Computed values

gas-phase dissociative electron attachment e⁻ + Si(OH)2(OMe) → Si(OH)2 + OCH3⁻ / PBE0-D3(BJ)//ωB97X-D3(BJ) (remark: not checked against measurements) / thermochemical onset at 0 K 1.43 eV
GaN(0001), with three Cl for every four top Ga atoms, etch step *GaCl2 + *N + HF(g) + H2O(g) → *GaCl2-F + *N-H + H2O(g) (HF splitting its H-F bond over GaCl2 and N, with H2O as the proton's relay), 1.05 nm² cell / RPBE//r²SCAN+rVV10 (remark: not checked against measurements; a higher saddle may lie on the way; other bonds change too; the polar slab has an unscreened field; the product isn't quite the equation's; the saddle covers only a later part of the step; the saddle covers only part of the step) / activation energy of the reverse reaction, measured from the adsorbed products 1.38 eV
silicon-rich hydrogenated amorphous silicon nitride (SiN:H) with 13% H (modelled as Si52N56H16), reaction Si-Si + H2O → Si-OH + H-Si of one molecule with one Si-Si bond, at one 2.26 Å bond picked for a low transition state, with the attacked Si bonded to 3 N and 1 Si, and the leaving Si to 3 N and 1 Si at angles of 96°, 109° and 122° to the bond, before the molecule comes / r²SCAN+rVV10 (remark: the glass is a bond-switching model) / net atomic charge on the attacked Si (Bader) 2.72 e / AIM charge on the departing silicon atom 1.92 e
low quartz (O$_{2}$Si), $\mathrm{Ga_{Si}}$–$\mathrm{H_{i}}$, net spin 0 μB at charge 0 and 1 μB at charge -1 / HISS (remark: it has rearranged away from the named sites; one charge is never the lowest (negative U); one vibration describes it poorly; such values missed their lab check) / S (q = 0, from the q = -1 geometry) 80 / ħΩ (charge 0, 0/-1 configuration coordinate) 35 meV / ħΩ (charge -1, 0/-1 configuration coordinate) 33 meV / photoluminescence linewidth at 0 K for recombination of a valence-band hole with the defect in charge state -1 0.60 eV
CHCHCHC* → CCHCHC* + H* on Rh(211) / harmonic transition-state theory on RPBE//rev-vdW-DF2 / log₁₀ of the forward rate constant k$_{f}$ (s⁻¹) at 200 °C 7.7 / log₁₀ of the forward rate constant k$_{f}$ (s⁻¹) at 300 °C 8.7 / log₁₀ of the forward rate constant k$_{f}$ (s⁻¹) at 400 °C 9.4 / log10(k$_{rev}$/s⁻¹) at 300 °C, per site at unit coverages 7.5
the reaction CH3NH* → CH2NH* + H* on Si-terminated Mo5Si3(110) / harmonic transition-state theory on RPBE//rev-vdW-DF2 / log₁₀ of the forward rate constant k$_{f}$ (s⁻¹) at 200 °C -4.3 / log₁₀ of the forward rate constant k$_{f}$ (s⁻¹) at 300 °C -1.3 / log₁₀ of the forward rate constant k$_{f}$ (s⁻¹) at 400 °C 0.9 / log10(k$_{rev}$/s⁻¹) at 300 °C, per site at unit coverages 0.6
TiN in Fm-3m, Fe on N's site, rich limits set by the pure elements or spontaneous vacancies, ignoring other compounds / optB86b-vdW on r²SCAN geometries (remark: not checked against measurements) / dissolution energy of Fe from bulk Fe (Ti-rich) 3.57 eV / dissolution energy of Fe from bulk Fe (N-rich) 6.09 eV
N_O in a-InGaZnO$_{4}$, at an O site originally bonded to Ga at 1.86 Å, In at 2.17 Å, Zn at 2.18 Å, Zn at 2.19 Å / HISS (remark: a learned potential made the glass; not checked against measurements, and a related check on crystals missed; a single hole may be bound too weakly; one site in one model) / effective U of the defect 0.00 eV
5-layer stack of BN in Ab Bc Ab Ba Ac stacking, sites lettered from the bottom, anions in capitals / HSE06 on r²SCAN+rVV10 geometries (remark: not checked against measurements) / valence band maximum at the K point with respect to the top-surface vacuum level -6.513 eV / layer-resolved VBM weight (layer 1, numbered bottom to top) 98 % / layer-resolved VBM weight (layer 2, numbered bottom to top) 0.00 % / layer-resolved VBM weight (layer 3, numbered bottom to top) 2 % / layer-resolved VBM weight (layer 4, numbered bottom to top) 0.00 % / layer-resolved VBM weight (layer 5, numbered bottom to top) 0.00 %
an adlayer of C2H5 on Al-terminated Al3Ti(110), 1.4 nm² cell / r²SCAN+rVV10//rev-vdW-DF2 (remark: not checked against measurements; the surface itself rearranges; at best metastable in rev-vdW-DF2; may be far too high, as forms that rebuild the surface were set aside) / average formation energy per adsorbed species at 7.1 per square nanometre, relative to CH$_{4}$ and H$_{2}$ in the gas phase 1.54 eV / average formation energy per adsorbed species at 10.0 per square nanometre, relative to CH$_{4}$ and H$_{2}$ in the gas phase 2.23 eV
otherwise H-covered Ge(001)-2×1, strained by −1.5% in its plane, reaction Cl* + H* → HCl(g) (recombinative desorption; both atoms leave one Ge atom) with both atoms from the first of two neighbouring top atoms that aren't dimerised (GeH-Cl and GeH-H), 2.48 nm² cell / ωB97M-V//r²SCAN+rVV10 with a CCSD(T) cluster correction (remark: r2SCAN+rVV10 missed its lab check on barriers) / activation energy E$_{a}$ 2.15 eV / reverse reaction barrier relative to the adsorbed product state 0.71 eV
SiH3(NMe2) adsorbed on bare Si(100), with buckled dimers (p(2×2)), coverage 0.85 per nm², intact / r²SCAN+rVV10 (remark: at best metastable, as a reacted form is lower in r2SCAN+rVV10) / adsorption-induced deformation energy of the surface 0.41 eV / deformation energy of the adsorbate 0.58 eV / ΔE$_{int}$ of the deformed adsorbate and slab -2.79 eV / ΔE$_{c}$,nl on adsorption (nonlocal dispersion term) -0.39 eV
reaction C6H6* → cyclo[CCHCHCHCHCH]* + H* on Si-terminated Mo3Si(110) / r²SCAN+rVV10//rev-vdW-DF2 (remark: the same calculation in rev-vdW-DF2 missed its lab check) / barrier height from the adsorbed reactant to the transition state 1.11 eV / transition-state energy relative to the gas-phase reactant 0.53 eV
near-interfacial dangling bond on a C atom that replaces a top-layer Si and bonds to three other C atoms in SiO$_{2}$-covered polar-face 4H-SiC (model 4), 1.1 Å into the 4H-SiC from interface 1, the Si face, (0001), of 4H-SiC against SiO2 / r2SCAN (remark: one site in one model; the same calculation in HSE06 failed its lab check) / +1/0 trap level above the valence band edge of 4H-SiC 1.05 eV
GeSi$_{3}$ in P-4m2, No. 115, $\mathrm{Fe_{Ge}}$ center, an ordered alloy / r2SCAN / shortest Fe–Si bond length, q = 0 2.24 Å / Fe off-site displacement, q = 0 0.05 Å / shortest Fe–Si bond length, q = -1 2.24 Å / Fe off-site displacement, q = -1 0.04 Å
zincblende InP in F-43m, No. 216, $\mathrm{Mg_{In}}$ center, charge -1 / r2SCAN (remark: such values missed their lab check, which had only other elements; one k-point can split like atoms by about 0.3 eV) / initial-state P 2p core-level shift (CLS) in binding energy vs. pristine bulk, mean over 4 atoms 2.5 Å from the defect centre -0.69 eV / initial-state In 3d core-level shift (CLS) in binding energy vs. pristine bulk, mean over 11 atoms 4.1 Å from the defect centre -0.28 eV
amorphous TiO$_{2}$ surface bearing 4.1 OH groups per nm², reaction [C2H5O]* + MoO2Cl2 → Cl* + [C2H5O]MoO2Cl at a full inhibitor layer of ethanol (bound by EtOH + OH* → C2H5O* + H2O; 4.1 per nm²), less one molecule per cell,, 1.46 nm² cell / r²SCAN+rVV10 (remark: not checked against measurements; in the adsorbed product the ligand only bridges to the surface; one patch of a glass that a learned potential made) / adsorbed-product state energy with respect to the isolated reactants -1.47 eV
amorphous gallium zinc oxide with an atomic Ga:Zn ratio of 1:2, O atom (bonded to 2 Ga and 2 Zn; 3.69 Å from the defect) at an O vacancy holding two H (charge +2; as one H on metal and a hydroxyl; the missing O was bonded to 1 Ga and 3 Zn; nearest metals Ga at 1.9 Å, Zn at 1.9 Å, Zn at 2.1 Å, Zn at 2.8 Å and Zn at 3.3 Å) / LAK on r²SCAN geometries (remark: such values missed their lab check; a learned potential made the glass) / nuclear quadrupole coupling constant C_Q of ¹⁷O 3.60 MHz
the reaction CH3N(C)CH2CCH* → CH3N(C)CH2C* + CH* on Ni(111) / RPBE//rev-vdW-DF2 (remark: not checked against measurements) / energy change of the surface reaction, each species adsorbed on its own 0.41 eV
hcp Ru (11-24)[1-100] symmetric tilt grain boundary containing Al, one solute atom per 0.65 nm² / r2SCAN (remark: this method missed its lab check) / E$_{seg}$,min (from a bulk Ru substitutional site, negative if bound) -0.52 eV
NH-covered Al/Ni-terminated NiAl(110), 0.94 nm² cell / optB88-vdW//rev-vdW-DF2 (remark: not checked against measurements; lies above a mixture of thinner and denser layers in rev-vdW-DF2) / average formation energy per adsorbed species at 4.3 per square nanometre, relative to NH$_{3}$ and H$_{2}$ in the gas phase -0.52 eV
gas-phase reaction Si(CH3)3(OH) → Si(CH3)2(O) + CH4 / transition-state theory on ωB97M(2)//PBE0-D3(BJ) with Lindemann falloff (remark: the same calculation in ωB97M-V missed its lab check on main-group rates) / log10 k (s⁻¹) at 300 °C in 100 Pa N$_{2}$ -11.1
He–Cd pair (neutral atoms, isolated), lowest electronic state found, head-on collision, by centre-of-mass energy / scalar-relativistic MP2 (remark: not checked against measurements) / turning-point distance for a collision energy of 1000 eV 0.2785 Å / turning-point distance for a collision energy of 3000 eV 0.157 Å
the gas-phase dissociative ionization e⁻ + Co(PF3)3 → Co(PF3)2⁺ + PF3 + 2 e⁻ / B2GP-PLYP-D3(BJ)//ωB97X-D3(BJ) (remark: not checked against measurements; spin-contaminated) / thermochemical onset at 0 K 8.70 eV
amorphous oxide with a metal composition of In:Ga:Zn = 1:1:4, Zn atom (bonded to 3 O and 1 H; to 4 O without the defect; 1.95 Å from the defect) at an O vacancy holding two H (charge 0; as two H on metals; the missing O was bonded to 1 In and 3 Zn; nearest metals Zn at 1.9 Å, Zn at 2.1 Å, Zn at 2.3 Å, In at 2.6 Å and Zn at 3.1 Å) / LAK on r²SCAN geometries (remark: such values missed their lab check; a learned potential made the glass) / ⁶⁷Zn quadrupolar coupling constant C_Q 37.9 MHz
NbSi2 in P6222, free-standing 0.22 nm thick (0001) film, 1 atomic layer / RPBE on rescaled r²SCAN geometries / DOS at E$_{F}$ 1.66 states/(eV atom)
gaseous Se(OH)2, name: dihydroxoselenium / ωB97M-V//ωB97X-D3(BJ) (remark: not checked against measurements) / vertical ionization potential 9.18 eV / adiabatic ionisation energy 8.75 eV / EA (adiabatic) 0.64 eV
amorphous Al$_{2}$O$_{3}$ surface bearing 7.2 OH groups per nm², MoCl5 adsorbed on a full inhibitor layer of acetylacetone (enol) (bound by Hacac + OH* → C5H7O2* + H2O; 3.6 per nm²), less one molecule per cell,, 1.11 nm² cell, gas at 10 Pa / transition-state theory on optB88-vdW//r²SCAN+rVV10 (remark: not checked against measurements; a better pose may have been missed; one patch of a glass that a learned potential made; the adsorbed precursor has a lower state, perhaps behind a barrier; the slab has a lower form; with estimated vibrations) / log10 θ$_{mol}$,eq (fractional, non-reactive) at 400 °C -6.7
reaction SiN(C(CH3)(NCH3))(CH3)* → Me-amd* + Si* on Si-terminated MnP-type RhSi(011) (axes b < a < c), Me-amd: N,N'-dimethylacetamidinate / optB88-vdW//rev-vdW-DF2 (remark: not checked against measurements) / energy change of the surface reaction, each species adsorbed on its own 0.09 eV
NH/Al$_{3}$Ta(110) adlayer system with Al termination, 1.4 nm² cell / rev-vdW-DF2 (remark: not checked against measurements; the surface itself rearranges; lies above a mixture of thinner and denser layers in rev-vdW-DF2) / average formation energy per adsorbed species at 8.6 per square nanometre, relative to NH$_{3}$ and H$_{2}$ in the gas phase -0.68 eV
FSG (SiOF) with 7 at.% F (modeled as Si$_{36}$F$_{8}$O$_{68}$), reaction Si-F + NH3 → Si-NH2 + HF of one molecule with one Si-F bond, at one 1.58 Å bond picked as typical, with the attacked Si bonded to F at 1.58, O at 1.60, O at 1.62 and O at 1.62 Å, and the leaving F to 1 Si / rev-vdW-DF2 on r²SCAN+rVV10 geometries (remark: barely checked against measurements; the glass is a bond-switching model; probably about 0.2 eV too low, to judge by coupled cluster on molecules) / TS energy (relative to the isolated molecule and bare glass) 0.86 eV / E$_{act}$ with respect to the molecule's most favorable state next to the bond 1.26 eV
Mo on the Al site at the (101)[010] symmetric tilt grain boundary of θ-CuAl$_{2}$, 1.08 solute atoms per nm² / r2SCAN (remark: a lower structure of the clean boundary exists) / smallest distance between an molybdenum atom and any aluminum atom 2.60 Å / smallest distance between an molybdenum atom and any copper atom 2.82 Å / grain boundary expansion relative to the clean boundary, measured along the boundary normal 0.00 Å